Simulation summary

monoclinic Cs2HfS3 (P2_1/m), -2.25% uniaxial deformation along [001] | DFT-PBEsol | electron effective mass m* 0.71 m0
MgZnW2O8 (P2), -2.4% uniaxial strain along [001] | DFT-PBEsol | volume 11 Å³ per atom
monoclinic Cd4ZnHgTe6 (Pm), +2.25% uniaxial deformation along [010] | DFT (r2SCAN) | volume 34 Å³ per atom
orthorhombic Cd3In (Immm), +1.6% strain along the [100] axis, no transverse cell relaxation | DFT (r2SCAN) | density of states N(E) averaged over approximately E_F ± 0.2 eV 0.300 states/eV per atom | ⟨v_F⟩ 12.84 10⁵ m/s
BaSrRu2O6 (Imm2) | MACE-MPA-0 (machine-learned potential) | volume 13 Å³ per atom
AlB3As4 (P-6m2) | PBE+D3(BJ) | computed E_g 0.0 eV
trigonal HfSi4C5 (P3m1) | DFT-PBEsol | volume 11 Å³ per atom
trigonal Cd4Hg4Te7Se (P3m1), +0.8% (10-10) biaxial strain | Stillinger-Weber (force field) | volume 33 Å³ per atom